Simulation summary

According to one-shot HSE06 on r2SCAN+rVV10 orbitals and geometries, a free-standing (101) slab of tetragonal (P42/nmc) Hf0.5Zr0.5O2 with 3 cation layers (indexed on a 3.6 × 3.6 × 5.2 Å cell, Hf and Zr in alternate planes, in-plane lattice relaxed, with areas as cut, bare) (remark: not checked against measurements) has an energy of the parent bulk crystal relative to the bulk monoclinic (P21/c) phase of 125.9 meV per cation. At the r2SCAN+rVV10 level, an unsupported 4-cation-layer (011) slab cleaved from ferroelectric o-ZrO2 (Pca21) (c as the polar axis, 1 O²⁻ taken from the negative surface and placed on the positive one per 1×2 cell of area 76 Å², polarity that of the as-cut slab) (remark: not checked against measurements) shows an energy of the parent bulk crystal relative to the bulk monoclinic (P21/c) phase of 34.8 meV per cation. According to r2SCAN on r2SCAN+rVV10 geometries, an unsupported 6-cation-layer (001) slab cleaved from ferroelectric o-HfO2 (Pca21) (polar c axis, 2 O replaced by NH per 26 Å² cell on each surface, faces labeled by the as-cut polarization) (remark: not checked against measurements) has an energy of the parent bulk crystal relative to the bulk monoclinic (P21/c) phase of 61.7 meV per cation.